DFT results

Within r2SCAN+U, CuMo12O48Zn11 (P1, #1) is found to have a magnetisation μ0M of 0.011 T. Within r2SCAN, ScPS (Pnma) is found to have a CIELAB lightness L* of 70, a CIE a* of -1, a CIE 1976 b* coordinate of -4 and a CIELAB chroma of 4.